[r²SCAN] hexagonal PdPtZn₃Sn₂ in P6₃/mmc, no. 194: CIE 1976 lightness = 82, CIE 1976 a* coordinate = 3, CIELAB yellow-blue coordinate b* = 0.00, chroma C* = 3